DFT results

HSE06 predicts that CoOF (space group #92) (up-up-down-down spin configuration) has a net magnetization of 0.0 Bohr magnetons per atom.
PBEsol gives VRb2Br5 (space group #107) (under uniaxial strain of -1.6% in the [001] direction) a net magnetization of 0.2 Bohr magnetons per atom.
LDA predicts that SnPdGd (space group #189) has a net magnetization of 2.4 Bohr magnetons per atom.
LDA gives L12 GaFe3 (parallel spins) a net magnetization of 1.6 Bohr magnetons per atom.